First-principles data

1. MgCaTeSO$_{8}$ [P3m1, #156]: DFT-HSE06 calculated bandgap energy 4.69 eV
2. Al$_{3}$Pt$_{2}$Ta [P4/mmm, #123]: DFT-HSE06 calculated bandgap energy 0.00 eV
3. Sr$_{2}$Cs$_{2}$PAs [P4mm, #99], (001)-plane biaxial strain: -1.5%: rMS-RPBEl calculated bandgap energy 1.59 eV
4. CoPt3Fe4 [C2/m]: HSEsol calculated bandgap energy 0.00 eV